Calculated properties

[r2SCAN] PbCdSn2Se4 (C2/m): formation energy per atom = -0.52 eV per atom